Calculated properties

| Compound | System | Functional | Remark | Result |
|---|---|---|---|---|
| a free-standing (110) film of 6 cation layers cut from rutile (P42/mnm) TiO2 | 2×1 cell, bare, doped with 1 Ce for Ti per 38 Å² cell, dopants in the middle layers | LDA on r2SCAN+rVV10 geometries | not checked against measurements | solution energy (taking up fluorite CeO2 and giving off rutile TiO2) 1.911 eV per Ce; abs. change in face-to-face E_vac offset (doped vs. undoped) 0.41 eV |
| free-standing (001) slab of monoclinic (P21/c) Hf0.5Zr0.5O2 with 6 cation layers | Hf and Zr in alternate planes, 2×1 cell, bare, doped with 1 Ce for Hf per 53 Å² cell, dopants in the second cation layer at the face with the lower vacuum level before doping | PBEsol on r2SCAN+rVV10 geometries | not checked against measurements | Ce solution energy with fluorite CeO2 as the Ce source and monoclinic HfO2 as the sink 0.602 eV per Ce; Δ(ΔE_vac) on doping (higher minus lower vacuum-level face of the undoped film) 0.00 eV |